amorphous InGaZnO_x (In/Ga/Zn molar ratio 1/3/2), O atom (bonded to 1 Ga and 3 Zn at 1.89 to 2.13 Å), defect-free, quenched sample 6 / r2SCAN with semicore states (remark: such values missed their lab check; a learned potential made the glass; the sign means little, as η is near 1) / ¹⁷O C_Q -2.71 MHz
non-crystalline In-Zn oxide of metal composition In:Zn = 2:1, O atom (bonded to 3 In and 1 Zn; 2.76 Å from the defect) at an O vacancy (charge +2; the missing O was bonded to 2 In and 2 Zn; nearest metals Zn at 2.1 Å, In at 2.4 Å, Zn at 2.5 Å, In at 2.7 Å and In at 3.2 Å) / HSE06 on r2SCAN geometries (remark: such values missed their lab check; a learned potential made the glass) / ¹⁷O C_Q -2.49 MHz
non-crystalline In-Zn oxide of metal composition In:Zn = 1:1, O atom (bonded to 1 In and 3 Zn; 2.93 Å from the defect) at an O vacancy holding one H (charge -1; as H on metal; the missing O was bonded to 1 In and 2 Zn; nearest metals Zn at 1.8 Å, In at 2.4 Å, Zn at 2.4 Å, In at 3.4 Å and Zn at 3.7 Å) / r2SCAN (remark: such values missed their lab check; a learned potential made the glass; it may ionize in a larger cell; metals trap two of the electrons, and in HSE06 such forms are almost never as stable as charge +1) / ¹⁷O C_Q -1.85 MHz / quadrupolar asymmetry 0.30
amorphous InGaZnO_x (In/Ga/Zn molar ratio 3/1/1), O atom (bonded to 2 In, 1 Ga and 1 Zn at 1.80 to 2.23 Å), defect-free, quenched sample 7 / r2SCAN with semicore states (remark: such values missed their lab check; a learned potential made the glass) / ¹⁷O C_Q -3.52 MHz
amorphous In-Ga-Zn oxide (In:Ga:Zn = 2:3:1), O atom (bonded to 1 In and 2 Ga; 2.71 Å from the defect) at interstitial H (charge +1; as a hydroxyl; nearest metals Ga at 2.4 Å, Ga at 2.6 Å, In at 2.7 Å, Ga at 2.8 Å and Ga at 3.0 Å) / LAK on r2SCAN geometries (remark: such values missed their lab check; a learned potential made the glass) / ¹⁷O C_Q 3.86 MHz
amorphous In2O3 (a-In2O3), O atom (bonded to 4 In; 3.38 Å from the defect) at an O vacancy with one H 2.5 Å away (charge -1; as H on metal; the missing O was bonded to 3 In; the metals nearest to the vacant site are In at 1.7 Å, In at 2.0 Å, In at 2.5 Å, In at 3.3 Å and In at 4.0 Å) / r2SCAN (remark: such values missed their lab check; a learned potential made the glass; it may ionize in a larger cell; metals trap two of the electrons, and in HSE06 such forms are almost never as stable as charge +1) / ¹⁷O C_Q 2.46 MHz / quadrupolar asymmetry 0.19
amorphous Ga-Zn oxide (Ga:Zn = 5:1), O atom (bonded to 3 Ga at 1.80 to 1.93 Å), defect-free, quenched sample 3 / LAK on r2SCAN geometries (remark: such values missed their lab check; a learned potential made the glass) / ¹⁷O C_Q 5.09 MHz
non-crystalline In-Ga oxide of metal composition In:Ga = 2:1, O atom (bonded to 2 In and 2 Ga; 2.88 Å from the defect) at interstitial H (charge -1; as a hydroxyl; nearest metals Ga at 2.5 Å, In at 2.7 Å, In at 2.8 Å, In at 3.0 Å and In at 3.1 Å) / HSE06 on r2SCAN geometries (remark: such values missed their lab check; a learned potential made the glass; it may ionize in a larger cell; metals trap two of the electrons, and in HSE06 such forms are almost never as stable as charge +1; includes a lasting rearrangement of the glass) / ¹⁷O C_Q 1.76 MHz
amorphous InGaZnO4 (a-InGaZnO4), O atom (bonded to 3 In and 1 Zn; 2.53 Å from the defect) at an O vacancy with one H 3.4 Å away (charge -1; as H on metal; the missing O was bonded to 3 In and 1 Ga; the metals nearest to the vacant site are Ga at 1.5 Å, Zn at 1.9 Å, Ga at 2.2 Å, Zn at 3.2 Å and Ga at 3.3 Å) / LAK on r2SCAN geometries (remark: such values missed their lab check; a learned potential made the glass; metals trap two of the electrons, and in HSE06 such forms are almost never as stable as charge +1) / ¹⁷O C_Q 2.92 MHz
non-crystalline In-Zn oxide of metal composition In:Zn = 1:2, O atom (bonded to 1 In and 3 Zn; 2.91 Å from the defect) at an O vacancy holding one H (charge +1; as H on metal; the missing O was bonded to 4 Zn; nearest metals Zn at 1.8 Å, Zn at 1.8 Å, Zn at 2.0 Å, Zn at 2.4 Å and Zn at 3.1 Å) / HSE06 on r2SCAN geometries (remark: such values missed their lab check; a learned potential made the glass) / ¹⁷O C_Q -2.75 MHz
amorphous InGaZnO_x (In/Ga/Zn molar ratio 1/4/1), O atom (bonded to 3 Ga; 3.46 Å from the defect) at an O vacancy holding one H (charge +1; as H on metal; the missing O was bonded to 2 Ga and 1 Zn; nearest metals Ga at 1.7 Å, Ga at 2.2 Å, Zn at 2.7 Å, Ga at 2.9 Å and Ga at 3.5 Å) / r2SCAN (remark: such values missed their lab check; a learned potential made the glass) / ¹⁷O C_Q 6.07 MHz / quadrupolar asymmetry 0.29
amorphous Ga-Zn oxide (Ga:Zn = 1:5), O atom (bonded to 4 Zn at 1.92 to 2.03 Å), defect-free, quenched sample 7 / LAK on r2SCAN geometries (remark: such values missed their lab check; a learned potential made the glass) / ¹⁷O C_Q -2.07 MHz
amorphous InGaZnO_x (In/Ga/Zn molar ratio 4/1/1), O atom (bonded to 4 In; 3.87 Å from the defect) at an O vacancy (charge 0; the missing O was bonded to 4 In; nearest metals In at 1.6 Å, In at 1.9 Å, In at 2.0 Å, In at 2.7 Å and In at 3.6 Å) / r2SCAN (remark: such values missed their lab check; a learned potential made the glass) / ¹⁷O C_Q -1.89 MHz / quadrupolar asymmetry 0.67
amorphous InGaZnO_x (In/Ga/Zn molar ratio 1/1/4), O atom (bonded to 1 Ga and 2 Zn; 2.65 Å from the defect) at an O vacancy holding two H (charge 0; as two H on metals; the missing O was bonded to 2 In and 2 Zn; nearest metals In at 2.0 Å, Zn at 2.1 Å, Zn at 2.2 Å, In at 2.9 Å and Ga at 3.1 Å) / LAK on r2SCAN geometries (remark: such values missed their lab check; a learned potential made the glass) / ¹⁷O C_Q 4.42 MHz
non-crystalline In-Ga oxide of metal composition In:Ga = 1:5, O atom (bonded to 1 In and 2 Ga; 2.17 Å from the defect) at an O vacancy holding two H (charge +2; as one H on metal and a hydroxyl; the missing O was bonded to 1 In and 2 Ga; nearest metals Ga at 1.8 Å, Ga at 1.9 Å, In at 2.5 Å, Ga at 3.2 Å and Ga at 3.6 Å) / r2SCAN (remark: such values missed their lab check; a learned potential made the glass) / ¹⁷O C_Q 6.55 MHz / quadrupolar asymmetry 0.29
non-crystalline Ga-Zn oxide of metal composition Ga:Zn = 1:1, O atom (bonded to 2 Ga and 1 Zn; 3.47 Å from the defect) at interstitial H (charge -1; as H on metal; nearest metals Zn at 1.7 Å, Zn at 1.7 Å, Ga at 3.1 Å, Ga at 3.2 Å and Ga at 3.4 Å) / LAK on r2SCAN geometries (remark: such values missed their lab check; a learned potential made the glass; usually not the lowest form at this charge) / ¹⁷O C_Q 3.86 MHz
amorphous InGaZnO_x (In/Ga/Zn molar ratio 1/2/1), O atom (of a hydroxyl; neighbours Zn at 2.06 Å (which has 4 O), In at 2.20 Å (6 O), In at 2.32 Å (6 O); H at 0.983 Å; 0.98 Å from the defect) at interstitial H (charge +1; as a hydroxyl; nearest metals Zn at 2.4 Å, Ga at 2.4 Å, In at 2.6 Å, In at 2.6 Å and In at 2.7 Å) / LAK on r2SCAN geometries (remark: such values missed their lab check; a learned potential made the glass) / ¹⁷O C_Q -5.33 MHz / quadrupolar asymmetry 0.48
amorphous Ga-Zn oxide (Ga:Zn = 1:2), O atom (bonded to 2 Ga and 1 Zn at 1.89 to 2.07 Å), defect-free, quenched sample 7 / LAK on r2SCAN geometries (remark: such values missed their lab check; a learned potential made the glass) / ¹⁷O C_Q 4.16 MHz
non-crystalline In-Ga oxide of metal composition In:Ga = 1:2, O atom (bonded to 2 In and 1 Ga at 1.80 to 2.20 Å), defect-free, quenched sample 7 / r2SCAN with semicore states (remark: such values missed their lab check; a learned potential made the glass) / ¹⁷O C_Q 5.40 MHz
amorphous In-Ga oxide (In:Ga = 3:1), O atom (bonded to 3 In and 1 Ga at 2.10 to 2.21 Å) (the lower in coupling of 2 such), defect-free, quenched sample 8 / LAK on r2SCAN geometries (remark: such values missed their lab check; a learned potential made the glass) / ¹⁷O C_Q -1.63 MHz
non-crystalline In-Zn oxide of metal composition In:Zn = 5:1, O atom (bonded to 2 In and 1 Zn at 1.89 to 2.12 Å), defect-free, quenched sample 5 / r2SCAN with semicore states (remark: such values missed their lab check; a learned potential made the glass) / ¹⁷O C_Q 5.01 MHz
amorphous In-Ga-Zn oxide (In:Ga:Zn = 3:2:1), O atom (bonded to 1 In and 2 Ga at 1.85 to 2.17 Å), defect-free, quenched sample 7 / r2SCAN with semicore states (remark: such values missed their lab check; a learned potential made the glass) / ¹⁷O C_Q 5.38 MHz
amorphous In-Zn oxide (In:Zn = 1:3), O atom (neighbours Zn at 1.95 Å (which has 3 O), Zn at 1.98 Å (4 O), Zn at 2.10 Å (3 O), In at 2.22 Å (6 O), Zn at 2.41 Å (4 O); 2.23 Å from the defect) at an O vacancy with one H 3.7 Å away (charge -1; as H on metal; the missing O was bonded to 4 Zn; the metals nearest to the vacant site are Zn at 1.3 Å, Zn at 1.7 Å, Zn at 1.7 Å, Zn at 2.8 Å and In at 3.3 Å) / LAK on r2SCAN geometries (remark: such values missed their lab check; a learned potential made the glass; it may ionize in a larger cell; metals trap two of the electrons, and in HSE06 such forms are almost never as stable as charge +1; includes a lasting rearrangement of the glass; the sign means little, as η is near 1) / ¹⁷O C_Q -1.90 MHz / quadrupolar asymmetry 0.74
amorphous Ga-Zn oxide (Ga:Zn = 2:1), O atom (bonded to 2 Ga and 1 Zn at 1.84 to 2.07 Å), defect-free, quenched sample 8 / LAK on r2SCAN geometries (remark: such values missed their lab check; a learned potential made the glass; the sign means little, as η is near 1) / ¹⁷O C_Q -4.64 MHz